Simulation summary

DFT (r2SCAN) predicts that ordered Sn0.5Ge0.5Se0.5Te0.5 (Pmmm) (under an applied pressure of 2 GPa) has a volume of 26 Å³ per atom. mBEEF gives ordered Rb2Zr0.5Ti0.5Sb2 (I222) a volume of 43 Å³ per atom. PET-OMAD-S (machine-learned potential) gives HfGeSi2O8 (P3) a volume of 19 Å³ per atom. LDA+SOC gives ordered Cs0.5K0.5CaAs (P4mm) a volume of 33 Å³ per atom. MACE-MPA-0 (machine-learned potential) predicts that YSc2InN (P4/mmm) (+1.5% equibiaxial strain in (100)) has a volume of 20 Å³ per atom. r2SCAN+D3(BJ) predicts that CdN3 (P21/c) (at 4 GPa) has a volume of 13 Å³ per atom. CHGNet 0.3.0 (machine-learned potential) predicts that CrB-type scandium monosilicide has a volume of 18 Å³ per atom. MS1 predicts that PdCN2 (P63/mmc) has a volume of 11 Å³ per atom.